{"formula": "reduced-density amorphous SiO2", "case": "one CO molecule, at the bottleneck of one simulation cell, within a ring of 9 Si and 9 O, centered 2.6 Å from the nearest atom of the unperturbed glass, shortest contact C···O 2.75 Å", "xc": "r²SCAN+rVV10", "remark": "not checked against measurements; the glass is a bond-switching model", "activation energy for permeation, from the gas phase to the top of the easiest path through the glass [eV]": -0.09, "migration barrier from the lowest-energy site to the highest saddle point on the most favorable path through the glass [eV]": 0.20, "zero-point energy (ZPE) correction to the energy barrier for permeation [eV]": 0.03}
{"formula": "organosilicate glass (SiCOH) with two methyl groups to three Si (modelled as Si27C18O45H54)", "case": "one Kr atom, at one cell's bottleneck, centred 1.68 Å from the nearest atom of the undisturbed glass, closest contact Kr to H 2.74 Å", "xc": "PBE0-D3(BJ) on r²SCAN+rVV10 geometries", "remark": "not checked against measurements; the glass is a bond-switching model", "activation energy for permeation, from the gas phase to the top of the easiest path through the glass [eV]": 0.36, "migration barrier from the lowest-energy site to the highest saddle point on the most favorable path through the glass [eV]": 0.59}
{"formula": "amorphous SiO2 with one OH group to six Si (modelled as Si36O75H6)", "case": "one Ar atom, at one cell's bottleneck, in a ring of 10 Si and 10 O atoms, centred 0.64 Å from the nearest atom of the undisturbed glass, closest contact Ar to H 2.32 Å", "xc": "PBE0-D3(BJ) on r²SCAN+rVV10 geometries", "remark": "not checked against measurements; the glass is a bond-switching model", "activation energy for permeation, from the gas phase to the top of the easiest path through the glass [eV]": 1.94, "migration barrier from the lowest-energy site to the highest saddle point on the most favorable path through the glass [eV]": 2.17}
{"formula": "amorphous SiN:H network in which H makes up 20% of the atoms (Si44N62H26 cell)", "case": "one H2 molecule, permeation bottleneck of one glass cell, within a ring comprising 6 silicon and 6 nitrogen atoms, nearest atom of the undisturbed matrix 1.23 Å from the centre, shortest contact 1.65 Å, H to H", "xc": "r²SCAN on r²SCAN+rVV10 geometries", "remark": "not checked against measurements; the glass is a bond-switching model", "activation energy for permeation, from the gas phase to the top of the easiest path through the glass [eV]": 1.65, "migration barrier from the lowest-energy site to the highest saddle point on the most favorable path through the glass [eV]": 1.72}
{"formula": "a-SiBCN containing 8 at.% H (Si28B24N54C8H10 cell)", "case": "one Kr atom, bottleneck in one cell, ring of 8 Si + 3 B + 11 N, center 1.94 Å from the closest atom of the pristine glass, closest contact d(Kr–H) = 2.37 Å", "xc": "PBE0-D3(BJ) on r²SCAN+rVV10 geometries", "remark": "not checked against measurements; the glass is a bond-switching model", "activation energy for permeation, from the gas phase to the top of the easiest path through the glass [eV]": 2.03}
{"formula": "amorphous silicon oxyfluoride (SiOF) whose F atomic fraction is 7% (represented by Si36F8O68)", "case": "one HCl molecule, at the bottleneck of one simulation cell, within a ring of 11 Si and 11 O, centered 1.74 Å from the nearest atom of the unperturbed glass, shortest contact H···O 1.82 Å", "xc": "rev-vdW-DF2 on r²SCAN+rVV10 geometries", "remark": "not checked against measurements; the glass is a bond-switching model", "activation energy for permeation, from the gas phase to the top of the easiest path through the glass [eV]": 1.11, "migration barrier from the lowest-energy site to the highest saddle point on the most favorable path through the glass [eV]": 1.47}
{"formula": "P-doped amorphous SiO2 (PSG) with eight Si atoms for every P atom (simulation cell Si32P4O74)", "case": "one HF molecule, single-cell bottleneck in a ring containing 6 silicon, 2 phosphorus and 8 oxygen atoms, center-to-nearest-atom distance 2.18 Å in the pristine glass, closest approach 1.66 Å between H and O", "xc": "r²SCAN on r²SCAN+rVV10 geometries", "remark": "not checked against measurements; the glass is a bond-switching model", "activation energy for permeation, from the gas phase to the top of the easiest path through the glass [eV]": 0.24, "migration barrier from the lowest-energy site to the highest saddle point on the most favorable path through the glass [eV]": 0.82}
{"formula": "a-TiO2", "case": "one H2 molecule", "xc": "rev-vdW-DF2 on r²SCAN+rVV10 geometries", "remark": "not checked against measurements; a learned potential made the glass; for the intact gas, which may also react with the glass; in some cells a lower path may be missing", "median permeation barrier over 5 cells (highest point on the lowest-barrier path through the glass, relative to the free gas) [eV]": 1.49, "median diffusion barrier over 5 cells (highest point on the lowest-barrier path through the glass, relative to the lowest-energy site) [eV]": 1.28}
{"formula": "a-Si3N4", "case": "one H2 molecule, at the bottleneck of one simulation cell, within a ring of 4 Si and 4 N, centered 1.65 Å from the nearest atom of the unperturbed glass, shortest contact H···N 1.89 Å", "xc": "r²SCAN on r²SCAN+rVV10 geometries", "remark": "not checked against measurements; a learned potential made the glass; for the intact gas, which may also react with the glass", "activation energy for permeation, from the gas phase to the top of the easiest path through the glass [eV]": 3.37, "migration barrier from the lowest-energy site to the highest saddle point on the most favorable path through the glass [eV]": 2.90}
{"formula": "carbon-doped oxide (SiCOH) with one CH3 per Si (amorphous Si22C22O33H66 model)", "case": "one H2 molecule, diffusion bottleneck in a single cell, its center 1.28 Å from the closest atom of the guest-free glass, closest contact d(H···H) = 2.20 Å", "xc": "PBE0-D3(BJ) on r²SCAN+rVV10 geometries", "remark": "not checked against measurements; the glass is a bond-switching model", "activation energy for permeation, from the gas phase to the top of the easiest path through the glass [eV]": 0.17, "migration barrier from the lowest-energy site to the highest saddle point on the most favorable path through the glass [eV]": 0.29}
{"formula": "OSG (SiCOH) with one methyl group per three Si atoms (modeled as Si30C10O55H30)", "case": "one triplet O2 molecule, single-cell bottleneck, ring: 8 Si + 8 O, centre to nearest atom of unperturbed glass: 1.38 Å, shortest contact: O–H 2.36 Å", "xc": "r²SCAN on r²SCAN+rVV10 geometries", "remark": "not checked against measurements; the glass is a bond-switching model; the search can miss sites where the gas takes an electron or reacts", "activation energy for permeation, from the gas phase to the top of the easiest path through the glass [eV]": 0.64, "migration barrier from the lowest-energy site to the highest saddle point on the most favorable path through the glass [eV]": 0.72}
{"formula": "hydrogenated amorphous silicon, with 10% H (modelled as H12Si108)", "case": "one NO molecule, at one cell's bottleneck, centred 1.35 Å from the nearest atom of the undisturbed glass, closest contact O to H 2.09 Å", "xc": "PBE0-D3(BJ) on r²SCAN+rVV10 geometries", "remark": "not checked against measurements; a learned potential made the glass; the search can miss sites where the gas takes an electron or reacts; for the intact gas, which may also react with the glass; the gas reacts beyond the saddle", "activation energy for permeation, from the gas phase to the top of the easiest path through the glass [eV]": 1.28, "migration barrier from the lowest-energy site to the highest saddle point on the most favorable path through the glass [eV]": 1.30}
{"formula": "hydrogenated amorphous silicon-carbon alloy (a-SiC:H) with 42 at.% H (model composition Si40C44H60)", "case": "one Ar atom, at the limiting aperture of a single model cell, centered 1.51 Å from the closest atom of the undeformed glass, with a nearest contact of 2.16 Å from diffusant Ar to network H", "xc": "r²SCAN on r²SCAN+rVV10 geometries", "remark": "not checked against measurements; the glass is a bond-switching model", "activation energy for permeation, from the gas phase to the top of the easiest path through the glass [eV]": 1.41, "migration barrier from the lowest-energy site to the highest saddle point on the most favorable path through the glass [eV]": 1.32}
{"formula": "borophosphosilicate glass with three B and two P to 14 Si (modelled as Si28B6P4O75)", "case": "one Kr atom, at one cell's bottleneck, in a ring of 5 Si, 2 P and 7 O atoms, centred 0.89 Å from the nearest atom of the undisturbed glass, closest contact Kr to O 2.79 Å", "xc": "r²SCAN+rVV10", "remark": "not checked against measurements; the glass is a bond-switching model; bonds of the glass change; counted from a lower form of the glass", "activation energy for permeation, from the gas phase to the top of the easiest path through the glass [eV]": 1.10, "migration barrier from the lowest-energy site to the highest saddle point on the most favorable path through the glass [eV]": 1.33, "zero-point energy (ZPE) correction to the energy barrier for permeation [eV]": 0.02}
{"formula": "a-Al3O3N", "case": "one Ar atom, migration bottleneck of one amorphous cell, 6 Al, 2 N and 4 O in the ring, nearest atom of the unperturbed glass 0.66 Å from the centre, shortest contact Ar···Al = 2.27 Å", "xc": "rev-vdW-DF2 on r²SCAN+rVV10 geometries", "remark": "not checked against measurements; a learned potential made the glass; bonds of the glass change", "activation energy for permeation, from the gas phase to the top of the easiest path through the glass [eV]": 5.69, "migration barrier from the lowest-energy site to the highest saddle point on the most favorable path through the glass [eV]": 3.32}
{"formula": "organosilicate glass (SiCOH) with CH2 as a quarter of its bridges (modelled as Si32C16O48H32)", "case": "one Cl2 molecule, at one cell's bottleneck, in a ring of 8 Si, 1 C and 7 O atoms, centred 1.45 Å from the nearest atom of the undisturbed glass, closest contact Cl to H 2.40 Å", "xc": "PBE0-D3(BJ) on r²SCAN+rVV10 geometries", "remark": "not checked against measurements; the glass is a bond-switching model; for the intact gas, which may also react with the glass", "activation energy for permeation, from the gas phase to the top of the easiest path through the glass [eV]": 0.74, "migration barrier from the lowest-energy site to the highest saddle point on the most favorable path through the glass [eV]": 1.24}
{"formula": "amorphous Si42C10O64 cell representing H-free SiOC with 9 at.% C", "case": "one HCl molecule, single-cell bottleneck in a ring containing 8 silicon, 2 carbon and 6 oxygen atoms, center-to-nearest-atom distance 1.79 Å in the pristine glass, closest approach 1.58 Å between H and O", "xc": "r²SCAN+rVV10", "remark": "not checked against measurements; the glass is a bond-switching model; for the intact gas, which may also react with the glass", "activation energy for permeation, from the gas phase to the top of the easiest path through the glass [eV]": 4.07, "migration barrier from the lowest-energy site to the highest saddle point on the most favorable path through the glass [eV]": 4.56, "zero-point energy (ZPE) correction to the energy barrier for permeation [eV]": 0.09}
{"formula": "amorphous HfAl2O5", "case": "one H2O molecule, at one cell's bottleneck, centred 1.73 Å from the nearest atom of the undisturbed glass, closest contact H to O 1.30 Å", "xc": "r²SCAN on r²SCAN+rVV10 geometries", "remark": "not checked against measurements; a learned potential made the glass; for the intact gas, which may also react with the glass", "activation energy for permeation, from the gas phase to the top of the easiest path through the glass [eV]": 1.57}
{"formula": "a-Al2SiO5", "case": "one N2 molecule, single-cell bottleneck in a ring containing 4 aluminum, 2 silicon and 6 oxygen atoms, center-to-nearest-atom distance 1.57 Å in the pristine glass, closest approach 2.40 Å between N and O", "xc": "r²SCAN on r²SCAN+rVV10 geometries", "remark": "not checked against measurements; a learned potential made the glass; bonds of the glass change; a lower path may be missing", "activation energy for permeation, from the gas phase to the top of the easiest path through the glass [eV]": 3.42, "migration barrier from the lowest-energy site to the highest saddle point on the most favorable path through the glass [eV]": 3.02}
{"formula": "a-SiOCN containing 11 at.% H (Si40O40N18C10H14 cell)", "case": "one CO2 molecule, at one cell's bottleneck, in a ring of 11 Si, 1 C, 3 N and 7 O atoms, centred 2.17 Å from the nearest atom of the undisturbed glass, closest contact C to H 2.32 Å", "xc": "PBE0-D3(BJ) on r²SCAN+rVV10 geometries", "remark": "not checked against measurements; the glass is a bond-switching model; for the intact gas, which may also react with the glass", "activation energy for permeation, from the gas phase to the top of the easiest path through the glass [eV]": 0.03, "migration barrier from the lowest-energy site to the highest saddle point on the most favorable path through the glass [eV]": 0.52}
{"formula": "sp²-bonded amorphous phase of BN", "case": "one H2 molecule, at the limiting aperture of a single model cell, centered 1.6 Å from the closest atom of the undeformed glass, with a nearest contact of 1.50 Å from diffusant H to network N", "xc": "PBE0-D3(BJ) on r²SCAN+rVV10 geometries", "remark": "not checked against measurements; the glass is a bond-switching model; for the intact gas, which may also react with the glass; the gas reacts beyond the saddle", "activation energy for permeation, from the gas phase to the top of the easiest path through the glass [eV]": 2.09, "migration barrier from the lowest-energy site to the highest saddle point on the most favorable path through the glass [eV]": 2.25}
{"formula": "a-Al2O3", "case": "one H2 molecule", "xc": "PBE0-D3(BJ) on r²SCAN+rVV10 geometries", "remark": "not checked against measurements; a learned potential made the glass", "median permeation barrier over 5 cells (highest point on the lowest-barrier path through the glass, relative to the free gas) [eV]": 1.92, "median diffusion barrier over 5 cells (highest point on the lowest-barrier path through the glass, relative to the lowest-energy site) [eV]": 1.79}
{"formula": "C96H54 model of a-C:H at 36 at% H", "case": "one He atom, at the limiting aperture of a single model cell, centered 1.68 Å from the closest atom of the undeformed glass, with a nearest contact of 1.77 Å from diffusant He to network H", "xc": "rev-vdW-DF2 on r²SCAN+rVV10 geometries", "remark": "not checked against measurements; the glass is a bond-switching model", "activation energy for permeation, from the gas phase to the top of the easiest path through the glass [eV]": 0.51, "migration barrier from the lowest-energy site to the highest saddle point on the most favorable path through the glass [eV]": 0.54}
{"formula": "hydrogenated amorphous silicon carbonitride (a-SiCN:H, 39 at.% H, Si36N22C28H54 cell)", "case": "one Xe atom, at the limiting aperture of a single model cell, centered 0.98 Å from the closest atom of the undeformed glass, with a nearest contact of 2.59 Å from diffusant Xe to network H", "xc": "r²SCAN+rVV10", "remark": "not checked against measurements; the glass is a bond-switching model", "activation energy for permeation, from the gas phase to the top of the easiest path through the glass [eV]": 1.43, "migration barrier from the lowest-energy site to the highest saddle point on the most favorable path through the glass [eV]": 1.50, "zero-point energy (ZPE) correction to the energy barrier for permeation [eV]": 0.01}